Calculated properties

Crystal & Case & Theory & Remark & Ru-C bond length in the transition state (breaking bond) [angstrom] & net Bader charge on the adsorbate in the activated complex [e] & E$_{ZPE}$(TS) − E$_{ZPE}$(IS) [eV] \\
\hline
reaction Ru(CH2CHCH2)(cod)* → Ru(cod)* + CH2CHCH2* on Ru(0001) & cod: 1,5-cyclooctadiene & rev-vdW-DF2 & the saddle has no imaginary mode on a rigid slab & 3.07 & -0.35 & -0.02 \\